Calculated properties

compound, system, functional, remark, quadrupole coupling C_Q of ¹⁷O [MHz], field-gradient asymmetry η
amorphous In-Ga-Zn oxide (In:Ga:Zn = 5:1:6), "O atom (bonded to 1 In, 1 Ga and 2 Zn; 2.90 Å from the defect) at interstitial H (charge -1; as H on metal; nearest metals In at 1.8 Å, Ga at 2.2 Å, Zn at 2.6 Å, Zn at 2.7 Å and Ga at 2.9 Å)", DFT (r2SCAN), such values missed their lab check; a learned potential made the glass; usually not the lowest form at this charge, -1.82, 0.77